First-principles data

PdIrHf2 (Fm-3m, cubic), on the lattice of Hf2MnPd by DFT-HSE06 -> lowest q = 0 optical phonon frequency ν_opt (minus sign if imaginary) 71.81 cm-1
HgCdSeTe (Pm, monoclinic), -1.6% uniaxial strain along [001] by N12 -> lowest q = 0 optical phonon frequency ν_opt (minus sign if imaginary) 21.56 cm-1